We ran r2SCAN+U on CuZn2Ta2O8 in C2/c and found that its Cu 3d orbital occupancy per atom is 9.1, its occupied Cu 3d band centre relative to the VBM is -3.27 eV, its Zn 3d orbital occupancy per atom is 9.9, its occupied Zn 3d band centre relative to the VBM is -4.52 eV, its Ta 5d orbital occupancy per atom is 2.3 and its occupied Ta 5d band centre relative to the VBM is -3.94 eV.

We ran r2SCAN+rVV10 on C9H25NOPbSi2 in P-1 and found that its N 2p orbital occupancy per atom is 4.5, its occupied N 2p band centre relative to the VBM is -2.26 eV, its H 1s orbital occupancy per atom is 0.6, its occupied H 1s band centre relative to the VBM is -4.62 eV, its Pb 6s orbital occupancy per atom is 1.8 and its occupied Pb 6s band centre relative to the VBM is -5.87 eV.